Calculated properties

A Ga atom (neighbours O at 1.80, 1.89 and 1.99 Å; H at 1.59 Å; nearest metal Zn at 3.20 Å; 1.59 Å from the defect) at an O vacancy holding one H (charge -1; as H on metal; the missing O was bonded to 2 In, 1 Ga and 1 Zn; nearest metals Ga at 1.7 Å, Zn at 2.6 Å, In at 2.6 Å, In at 3.0 Å and Zn at 3.4 Å) in low-density a-InGaZnO4 model with ρ = 4.75 g·cm⁻³ was studied in HSE06 on r2SCAN geometries (remark: such values missed their lab check; a learned potential made the glass; it may ionize in a larger cell; metals trap two of the electrons, and in HSE06 such forms are almost never as stable as charge +1; includes a lasting rearrangement of the glass), where its ⁷¹Ga quadrupolar coupling constant C_Q equals 24.0 MHz and its asymmetry parameter of the nuclear quadrupole interaction equals 0.69.